Q: What does HSE06 on r²SCAN geometries give for an O atom (bonded to 3 In; 2.72 Å from the defect) at an O vacancy (charge +2; the missing O was bonded to 2 In and 1 Zn; nearest metals In at 2.3 Å, In at 2.4 Å, Zn at 2.8 Å, In at 2.8 Å and In at 3.1 Å) in amorphous In-Ga-Zn-O (In:Ga:Zn = 2:1:2) (remark: such values missed their lab check; a learned potential made the glass)?
A: The nuclear quadrupole coupling constant C_Q of ¹⁷O is 6.19 MHz.

Task: estimate the r²SCAN result for an O atom (bonded to 1 In, 1 Ga and 2 Zn; 3.84 Å from the defect) at interstitial H (charge -1; as a hydroxyl; nearest metals Zn at 2.5 Å, Zn at 2.6 Å, Zn at 2.7 Å, Ga at 2.8 Å and Ga at 2.8 Å) in amorphous In-Ga-Zn-O (In:Ga:Zn = 1:3:6) (remark: such values missed their lab check; a learned potential made the glass; metals trap two of the electrons, and in HSE06 such forms are almost never as stable as charge +1; the sign means little, as η is near 1).
Answer: nuclear quadrupole coupling constant C_Q of ¹⁷O -3.47 MHz and η (EFG) 0.96

Task: estimate the r²SCAN result for an O atom (bonded to 1 In and 2 Ga; 3.76 Å from the defect) at interstitial H (charge +1; as a hydroxyl; nearest metals In at 2.5 Å, In at 2.5 Å, Zn at 2.6 Å, In at 2.7 Å and In at 2.7 Å) in amorphous InGaZnO4 of low density (4.75 g/cm³) (remark: such values missed their lab check; a learned potential made the glass).
Answer: nuclear quadrupole coupling constant C_Q of ¹⁷O 5.34 MHz and η (EFG) 0.36

Q: What does r²SCAN give for an O atom (bonded to 2 In and 1 Zn at 1.93 to 2.19 Å) in amorphous In-Ga-Zn-O (In:Ga:Zn = 5:1:6) (undefected host, quenched structure no. 3) (remark: such values missed their lab check; a learned potential made the glass)?
A: The nuclear quadrupole coupling constant C_Q of ¹⁷O is 4.22 MHz and the η (EFG) is 0.72.

Task: estimate the LAK on r²SCAN geometries result for an O atom (bonded to 2 In and 1 Ga; 3.70 Å from the defect) at an O vacancy (charge 0; the missing O was bonded to 3 In; nearest metals In at 1.9 Å, In at 2.0 Å, In at 2.3 Å, In at 3.5 Å and In at 3.8 Å) in amorphous In-Ga-Zn-O (In:Ga:Zn = 10:1:1) (remark: such values missed their lab check; a learned potential made the glass; it may ionize in a larger cell).
Answer: nuclear quadrupole coupling constant C_Q of ¹⁷O 4.99 MHz

Q: What does r²SCAN give for an O atom (bonded to 3 In and 1 Zn; 3.69 Å from the defect) at an O vacancy holding one H (charge -1; as H on metal; the missing O was bonded to 2 In and 1 Zn; nearest metals In at 1.6 Å, In at 2.1 Å, In at 2.2 Å, Zn at 2.6 Å and Zn at 3.1 Å) in amorphous In-Ga-Zn oxide (In:Ga:Zn = 3:1:1) (remark: such values missed their lab check; a learned potential made the glass; it may ionize in a larger cell; metals trap two of the electrons, and in HSE06 such forms are almost never as stable as charge +1)?
A: The nuclear quadrupole coupling constant C_Q of ¹⁷O is 3.04 MHz and the η (EFG) is 0.75.

Q: What does r²SCAN give for an O atom (bonded to 4 In at 2.05 to 2.28 Å) in a-In2O3 (undefected host, quenched structure no. 2) (remark: such values missed their lab check; a learned potential made the glass)?
A: The nuclear quadrupole coupling constant C_Q of ¹⁷O is -2.25 MHz and the η (EFG) is 0.03.

Task: estimate the r²SCAN result for an O atom (bonded to 1 In, 1 Ga and 1 Zn; to 2 In and 1 Ga without the defect; 3.59 Å from the defect) at interstitial H (charge -1; as a hydroxyl; nearest metals Ga at 2.4 Å, In at 2.6 Å, In at 2.6 Å, In at 2.6 Å and In at 2.9 Å) in amorphous In-Ga-Zn-O (In:Ga:Zn = 2:2:1) (remark: such values missed their lab check; a learned potential made the glass; it may ionize in a larger cell; metals trap two of the electrons, and in HSE06 such forms are almost never as stable as charge +1).
Answer: nuclear quadrupole coupling constant C_Q of ¹⁷O 4.95 MHz and η (EFG) 0.57